Calculated properties

Compound	Symmetry	Method	Remark	Formation energy from the elements [eV atom⁻¹]
Nb5CoRu5Pt	Imm2	DFT-HSE06	doubtful: it includes the strain energy of another functional's geometry	-0.33
Rb2BaCd2Se2S2	Cm	AM05	doubtful: it includes the strain energy of another functional's geometry	-1.22
Na4H4Cl5F3	Cm	DFT-HSE06	-	-1.63
BaInGaO4	Imma	DFT-r2SCAN	-	-2.13
ordered Ba0.5Sr0.5Ga3Al0.5In0.5	Imm2	DFT-r2SCAN	-	-0.44
V5Ga3	I-4m2	DFT-PBEsol	-	-0.20
Sc6Se5	C2/m	DFT-HSE06	doubtful: it includes the strain energy of another functional's geometry	-1.57
V7Ru	I4/mmm	AM05	doubtful: it includes the strain energy of another functional's geometry	-0.18
Cs3AlGa2Bi3H3	R3	SevenNet-l3i5 (machine-learned potential)	-	-0.29
Y2Zn2Pb	P4/mbm	r²SCAN+SOC	doubtful: it includes the strain energy of another functional's geometry	-0.52
YTi2Co3	P4/mmm	DFT-HSE06	doubtful: it includes the strain energy of another functional's geometry	-0.07
ordered Sc0.5In1.5TiZnN	Fmmm	DFT-r2SCAN	-	-0.25
Sc4Ru3Ga	R-3m	DFT-HSE06	doubtful: it includes the strain energy of another functional's geometry	-0.77
Y2CuGa	P4/mmm	DFT-r2SCAN	-	-0.46
HgP2	P63/mmc	DFT-PBEsol	-	0.03
Ir2Co5	R-3m	MACE-MPA-0 (machine-learned potential)	-	0.08